compound, symmetry, system, functional, WF [eV]
La3Co2Ge4, "C2/m, no. 12", "(010) surface plane, 6.2 Å film", HISS, 3.38